Computed values

W2Na2O7 (I-4m2) was studied in r2SCAN+U, where its formation enthalpy equals -2.2 eV atom⁻¹. When W2Na2O7 (Cmce) is measured, the formation enthalpy is -574.8 kcal/mol (298 K).
TiSrN2 (P4/nmm) was studied in HSE06, where its formation enthalpy equals -1.5 eV atom⁻¹.
Within r2SCAN, Th2SrRaO6 (Pmc21) is found to have a formation enthalpy of -3.6 eV atom⁻¹.
Within r2SCAN, BaAu2SnS5 (C2221) is found to have a formation enthalpy of -0.8 eV atom⁻¹.
Within r2SCAN, Ni3Mg2Gd3La (Amm2) is found to have a formation enthalpy of -0.2 eV atom⁻¹.
Within r2SCAN+U, PtCo2SrO6 (C2/m) (spin polarisation off) is found to have a formation enthalpy of -1.5 eV atom⁻¹.
Zn3Au2K (P6/mmm) was studied in r2SCAN, where its formation enthalpy equals -0.2 eV atom⁻¹.
Within r2SCAN, LuVB4 (Cmmm) is found to have a formation enthalpy of -0.8 eV atom⁻¹.
Ir3Si2 (P-3m1) was studied in r2SCAN, where its formation enthalpy equals -0.7 eV atom⁻¹.
CaNaSb (P63/mmc) was studied in r2SCAN+rVV10, where its formation enthalpy equals -0.9 eV atom⁻¹.
Li2GeO3 (Cmc21) was studied in HSE06, where its formation enthalpy equals -2.0 eV atom⁻¹.
Mn3NiS4 (Fmm2) was studied in r2SCAN+rVV10, where its formation enthalpy equals -0.9 eV atom⁻¹.
Within r2SCAN+rVV10, Sn2CsBr4Cl (I4/mcm) is found to have a formation enthalpy of -1.3 eV atom⁻¹.
Zn(OH)2·3H2O (P1) was studied in r2SCAN, where its formation enthalpy equals -1.1 eV atom⁻¹.
Ir4Ni (I4/mmm) was studied in r2SCAN, where its formation enthalpy equals 0.0 eV atom⁻¹.
Within HSEsol, Lu2TlFrSe4 (R-3m) is found to have a formation enthalpy of -1.7 eV atom⁻¹.
GaNaCs2F6 (I-4) was studied in r2SCAN, where its formation enthalpy equals -2.9 eV atom⁻¹.
Within r2SCAN+U, 1:2 ordered perovskite Ta2NiSr3O9 is found to have a formation enthalpy of -3.1 eV atom⁻¹.
Within r2SCAN, Cs2Al2Sb2O7 (P-3m1) is found to have a formation enthalpy of -2.3 eV atom⁻¹.
NbLaBa2O6 (P21/c) was studied in r2SCAN, where its formation enthalpy equals -3.3 eV atom⁻¹.
Within r2SCAN, Pt2Sb (I4/mcm) is found to have a formation enthalpy of -0.2 eV atom⁻¹.
MnPb2I6 (R-3m) was studied in r2SCAN+rVV10, where its formation enthalpy equals -0.7 eV atom⁻¹.
Within r2SCAN, ScBC (P63/mmc) is found to have a formation enthalpy of -0.7 eV atom⁻¹.
SrBr2 (Pnma) was studied in r2SCAN+rVV10, where its formation enthalpy equals -2.4 eV atom⁻¹. When SrBr2 (P4/n) is measured, the formation enthalpy is -717.6 kJ/mol (298 K).